Within PBEsol+DMFT, Ti2CoAl5 (P4/mmm, no. 123) (at 1.5 GPa) is found to have a largest lasting magnetic moment of any d shell in the paramagnetic regime of 0.476 μB, a highest instantaneous on-site magnetic moment of the d electrons of 1.647 μB and a mass enhancement m*/m of 1.433.